Simulation summary

Formula  Space group  System  observed  Method  Remark  Result
orthorhombic AgCuCoSn  Pmmm  [010], [100] shear strain component = +1.5%  -  optB88-vdW  -  calculated bandgap energy 0.00 eV
hexagonal Ni₃Pt  P6₃/mmc  cell parameters taken from Ni₃Fe  -  r²SCAN  -  DOS within ~0.2 eV of E_F 1.248 states/eV per atom; degree of spin polarisation around E_F -77.45 %; maximum local spin moment 0.772 Bohr magnetons; orbital moment m_orb of the most strongly magnetic element 0.018 Bohr magnetons
rhombohedral InGa₂B₂Sb₅  R3m  -  -  GGA-PBEsol  -  DOS within ~0.2 eV of E_F 0.119 states/eV per atom
A15 Nb3Al  Pm-3n  at 3 GPa  -  r²SCAN+SOC  -  V/N 17.1 Å³ per atom
orthorhombic AlAs  Cmcm  -  -  SG4  -  DOS within ~0.2 eV of E_F 0.401 states/eV per atom
monoclinic La₂AlLuO₆  Pm  under uniaxial strain of +2% in the [001] direction  -  GGA-PBEsol  -  calculated bandgap energy 3.25 eV
ordered AuBr₀.₅I₀.₅  -  2D sheet  -  r²SCAN  doubtful  E_vac − E_CBM 5.20 eV
orthorhombic Ba₂Pd₃SiZn₄  C222  -  -  HSE06  -  V/N 21.3 Å³ per atom
C2H8BrN  C2/m  -  -  PET-MAD-S 1.6+D3(BJ) (machine-learned potential)  -  enthalpy of formation -0.33 eV/atom
orthorhombic NbV₂Sb  Cmcm  -  -  r²SCAN  -  theoretical density 7.672 g/cm^3; average nearest-neighbour interatomic distance 2.557 Å; unit-cell edge length a 3.371 Å; unit-cell edge length b 10.45 Å; c-axis lattice parameter 7.777 Å; average distance from the Sb site to its 9 nearest neighbors 2.786 Å
tetragonal Ti₂FeIr₂CuGa₂  P4̄m2  -  -  GGA-PBEsol  -  unit-cell edge length a 4.301 Å; c-axis lattice parameter 5.867 Å; theoretical density 11.31 g/cm^3; average nearest-neighbour interatomic distance 2.592 Å; smallest first-neighbour distance of titanium 2.582 Å; maximum first-shell bond length around titanium 3.042 Å
orthorhombic Bi₂S₃  Pccn  -  Bi2S3 (orthorhombic, Pnma): band gap 1.25 eV  HSE06  -  calculated bandgap energy 2.36 eV
orthorhombic BaPbBi₂  Cmcm  -  -  LDA  -  V/N 34.3 Å³ per atom
orthorhombic LaZr₂Si  Cmcm  -  -  HSE06  -  V/N 25.1 Å³ per atom
rock-salt ScN  Fm3̄m  ε_biax = +1% in the (001) plane  -  MACE-MPA-0 (machine-learned potential)  -  softest optical mode frequency at q = 0 (negative if unstable) 261.4 cm-1
rhombohedral Ga  R3̄m  -  Ga (phase not stated): band gap 0 eV (a metal, no gap)  WC  -  calculated bandgap energy 0.00 eV